Simulation summary

- Cd3S4Zn (space group Cm, monoclinic), +1.2% uniaxial strain along [100]: r²SCAN lattice constant a 15.24 angstrom, lattice parameter b 4.046 angstrom, cell parameter along the c axis 7.069 angstrom, volumetric mass density 4.598 g/cm³, mean nearest-neighbour distance 2.444 angstrom, d_min(Cd–first shell) 2.510 angstrom
- BaO8Sc2Si2 (space group P-3c1, trigonal): GGA-PBE volumetric mass density 3.073 g/cm³, mean nearest-neighbour distance 1.777 angstrom, lattice constant a 5.557 angstrom, cell parameter along the c axis 16.62 angstrom, average of the 6 shortest interatomic distances from the Ba site 2.813 angstrom
- B2 ZrRu (space group Pm-3m), at 12 GPa: rSCAN calculated band-gap energy 0.0 eV
- O4SiSn (space group P2_1/c, monoclinic), +2.4% biaxial strain in the (001) plane: GLLB-SC direction-averaged hole mass mh (harmonic mean) 1.736 m_e
- HfAlC2 (space group R-3m): SevenNet-0 (machine-learned potential) elastic stiffness constant C44 89.83 GPa, ν_VRH 0.284, isotropic aggregate VP 6.526 km/s, polycrystalline shear wave velocity 3.586 km/s, Debye characteristic temperature from elastic data 533.4 K
- NbO8Ti3 (space group C2/m, monoclinic), +2.4% uniaxial strain along [100], other dimensions held: GGA-PBE (remark: doubtful) N(E) within ~0.4 eV of EF 0.357 states/eV per atom, spin polarisation near the Fermi level 25.04 %
- SSeV (space group P3m1, trigonal), +1.6% biaxial strain in the (0001) plane, other dimensions held: DFT-LDA net spin moment 0.0 μB per atom
- GaN2Sc (space group P3m1, trigonal), on the lattice of ScAlN2: PBE0 calculated lowest direct band-gap energy E_dir 4.362 eV